Calculated properties

At the PBEsol (partly with r²SCAN force constants) + T-matrix level, a Hf$_\text{C}$ center in 4H-silicon carbide (4H crystal, +2 charged defect, Hf relaxes away from the C h-site, interstitial-like with an adjacent vacancy) (remark: not checked against measurements; the defect's scattering is probably a little low; a charged defect's resonance can depend on the cell's size; from a small supercell, whose images affect the defect strongly) shows a f$_{res}$,min from the phonon scattering phase shifts, sharp or broad resonance of 3.3 THz.
At the HSE06 (partly with r²SCAN force constants) + T-matrix level, a B$_\text{N}$ center in aluminum nitride (q = -2) (remark: not checked against measurements; the defect's scattering is probably a little low; a charged defect's resonance can depend on the cell's size; the change in the bonds probably reaches beyond the atoms calculated) shows a f$_{res}$,min from the phonon scattering phase shifts, sharp or broad resonance of 4.0 THz.
At the PBEsol (partly with r²SCAN force constants) + T-matrix level, an Au$_\text{i}$ center in indium(III) phosphide (q = +1) (remark: not checked against measurements; the defect's scattering is probably a little low; a charged defect's resonance can depend on the cell's size; rough, as an atom is too loosely held to be harmonic) shows a f$_{res}$,min from the phonon scattering phase shifts, sharp or broad resonance of 0.78 THz.
According to HSE06 (partly with r²SCAN force constants) + T-matrix, a Si$_\text{N}$ center in gallium(III) nitride (q = -1) (remark: not checked against measurements; the defect's scattering is probably a little low; a charged defect's resonance can depend on the cell's size; the change in the bonds probably reaches beyond the atoms calculated) has a f$_{res}$,min from the phonon scattering phase shifts, sharp or broad resonance of 4.0 THz.